Computed values

When rhombohedral Ta₃W₃Mo (R3m) is calculated with DFT (r2SCAN), the electronic density of states near the Fermi level (within about 0.4 eV) is 0.593 states/eV per atom.
We ran DFT (LDA) on a neutral As vacancy (site 1 of 2) in La6BiAs3Te2 (P-1) (36-atom cell) and found that its electronic density of states near the Fermi level (within about 0.4 eV) is 0.426 states/eV per atom.
We ran DFT (LDA) on gallium at the indium position in monoclinic Ag₃In (C2/m) (1 out of 8) and found that its electronic density of states near the Fermi level (within about 0.4 eV) is 0.312 states/eV per atom.
We ran DFT-PBEsol on tetragonal Sc₂Ta₅VRu₈ (I4/mmm) and found that its electronic density of states near the Fermi level (within about 0.4 eV) is 0.815 states/eV per atom, its spin polarisation near the Fermi level is 18.50 %, its Hill shear modulus is 90.11 GPa, its Young's modulus (Voigt–Reuss–Hill average) is 240.3 GPa, its maximum zone-centre vibrational frequency of the computational cell is 290.6 1/cm and its highest spin moment of any atom is 1.268 μ_B.
When Ti7Cu3Al4 (P4mm) is calculated with DFT (r2SCAN), the electronic density of states near the Fermi level (within about 0.4 eV) is 0.894 states/eV per atom.
When a neutral missing silicon atom (site 3 of 3) in tetragonal Zr₂RhPt₃Si₄ (P4̄m2) (cell size N_atoms = 40) is calculated with r²SCAN+SOC, the electronic density of states near the Fermi level (within about 0.4 eV) is 0.327 states/eV per atom.
When tungsten at the tantalum position (next to 2 Nb, 8 Ta and 4 V) in monoclinic Ta₃NbV (C2/m) (16.7% W-doped) is calculated with hybrid DFT (HSE06), the electronic density of states near the Fermi level (within about 0.4 eV) is 0.973 states/eV per atom.
We ran DFT (LDA) on AuCuSn2 (P3m1) and found that its electronic density of states near the Fermi level (within about 0.4 eV) is 0.352 states/eV per atom.
When Pb substituting for Sb in Zr5Al2Sb (Fmmm) (1 in 4) is calculated with optPBE-vdW, the electronic density of states near the Fermi level (within about 0.4 eV) is 1.171 states/eV per atom.
When a neutral missing arsenic atom in orthorhombic Zr₅Si₂As (Fmmm) (cell size N_atoms = 32) is calculated with DFT (r2SCAN), the electronic density of states near the Fermi level (within about 0.4 eV) is 0.856 states/eV per atom.
We ran HSEsol on a neutral rhodium self-interstitial in monoclinic CaMg₈Rh₄ (C2/m) (cell size N_atoms = 26) and found that its electronic density of states near the Fermi level (within about 0.4 eV) is 0.341 states/eV per atom.
When orthorhombic TiNb₆Ga (Amm2) is calculated with hybrid DFT (HSE06), the electronic density of states near the Fermi level (within about 0.4 eV) is 0.850 states/eV per atom.
We ran rMGGAC on cubic LiSr₂RuO₆ (Fm3̄m) and found that its electronic density of states near the Fermi level (within about 0.4 eV) is 0.499 states/eV per atom.
We ran DFT (LDA) on Zn substituting for In (site 1 of 6) in In6N3PAs2 (P3m1) (1 in 18) and found that its electronic density of states near the Fermi level (within about 0.4 eV) is 0.158 states/eV per atom.
When a neutral titanium-on-gallium antisite in orthorhombic Ti₃GaC (Cmmm) (cell size N_atoms = 30) is calculated with DFT (r2SCAN), the electronic density of states near the Fermi level (within about 0.4 eV) is 0.659 states/eV per atom.
When a neutral calcium self-interstitial in tetragonal SrCa₃Au₄ (P4/mmm) (cell size N_atoms = 32) is calculated with r²SCAN+SOC, the electronic density of states near the Fermi level (within about 0.4 eV) is 0.551 states/eV per atom.
We ran hybrid DFT (HSE06) on tin at the aluminum position (next to 6 Al, 1 Cu, 1 Pt and 4 W) in orthorhombic W₄PtCuAl₁₀ (Fmmm) (1 out of 20) and found that its electronic density of states near the Fermi level (within about 0.4 eV) is 0.151 states/eV per atom.
When zinc at the manganese position in tetragonal MnGaGe (P4/nmm) (1 out of 8) is calculated with DFT (LDA), the electronic density of states near the Fermi level (within about 0.4 eV) is 0.618 states/eV per atom, the spin polarisation near the Fermi level is -32.96 %, the net μ_spin per cell is 9.255 μ_B and the highest spin moment of any atom is 1.719 μ_B.
We ran DFT (LDA) on La6Cu3Zn10In2Ga9 (P2) (far pair) (remark: doubtful: the average over energy may be far from the value at the Fermi level itself, and can even change the other way) and found that its electronic density of states near the Fermi level (within about 0.4 eV) is 0.389 states/eV per atom.
We ran r²SCAN+SOC on a neutral Rh-on-Pd antisite in Y4Rh3Pd (P4/mmm) (32-atom cell) and found that its electronic density of states near the Fermi level (within about 0.4 eV) is 0.481 states/eV per atom.
When a neutral scandium self-interstitial in cubic Mg₂Sc₆N (Fm3̄m) (cell size N_atoms = 36) is calculated with r²SCAN+D3(BJ)-ATM, the electronic density of states near the Fermi level (within about 0.4 eV) is 1.000 states/eV per atom.
We ran DFT (r2SCAN) on tetragonal Y₂Cu₃Zn₄Al (P4̄m2) and found that its electronic density of states near the Fermi level (within about 0.4 eV) is 0.498 states/eV per atom.
We ran r²SCAN+SOC on germanium at the platinum position in L12 Pt₃In (Pm3̄m) (1 out of 24) and found that its electronic density of states near the Fermi level (within about 0.4 eV) is 0.472 states/eV per atom.
We ran N12 on palladium at the gold position in tetragonal Y₂AuZn (P4/mmm) (1 out of 8) and found that its electronic density of states near the Fermi level (within about 0.4 eV) is 0.727 states/eV per atom.